DFT results

DFT (PBE) run on Hg5Cd2Te7 (R3m, #160) finished: E_form = -0.29 eV per atom
PBE+D3(BJ) run on ZrHfSe2Te2 (Pm, #6), 2D slab, 1 ML finished: E_vac − E_F = 4.81 eV